Computed values

## vacancy on a Mo site near the interface of amorphous HfO2 on monolayer MoS2, interface 1, 3.0 Å into the single-layer MoS2, bonded to 6 S
HSE06+D3(BJ) results
remark: one site in one model; a metastable level; the carrier is trapped on other atoms nearby; not converged with the cell's size; this method missed its lab check
Franck–Condon level for the -1 → -2 charge change, measured up from the VBM of monolayer MoS2: 1.68 eV
reorganization energy in the final charge state, q = -1 → -2: 0.21 eV
Franck–Condon level for the -2 → -1 charge change, measured up from the VBM of monolayer MoS2: 1.24 eV
reorganization energy in the final charge state, q = -2 → -1: 0.23 eV
mass-weighted structural difference between the equilibrium geometries in charge states -1 and -2: 2.1 amu^½ Å